{"formula": "rhombohedral HgZn4Te5 (mercury zinc telluride)", "sg": "R3m, rhombohedral", "case": "+1% uniaxial strain along [0001]", "xc": "DFT-r2SCAN", "volume [Å³ per atom]": 30.0}